Computed values

When Ta on the Ag site in Ag3TaS4 in No. 215 is calculated with r2SCAN+rVV10 with HSE06 band edges, the number of unpaired electrons in the +1 charge state is 1, the number of unpaired electrons in the 0 charge state is 0.00 and the number of unpaired electrons in the -1 charge state is 1.
When a substitutional S dopant neighboring a F interstitial defect in diamond-cubic Ge in No. 227 is calculated with r²SCAN, the (-/+) transition level above the valence band is 0.54 eV.
We ran r2SCAN+U on the (111) Y2MnCrO6 surface in No. 14 (outermost layer O, subsurface 2 O, O and O, from the bulk band edges) and found that its VBM depth below vacuum is 5.38 eV.
When the (100) SrSe2F10 surface in No. 15 (outermost layer F, subsurface F and Se, from the bulk band edges) is calculated with HSE06, the VBM depth below vacuum is 9.07 eV.